Simulation summary

Ni2CuAl (I4/mmm), +1% biaxial strain in the (001) plane by r2SCAN meta-GGA → cell length a 3.771 Å, c-axis lattice parameter 6.355 Å, density 7.641 g cm⁻³, ⟨d<sub>NN</sub>⟩ 2.466 Å, shortest Al–neighbor distance in the first coordination shell 2.466 Å, maximum first-shell Al–neighbour separation r<sub>max</sub> 2.666 Å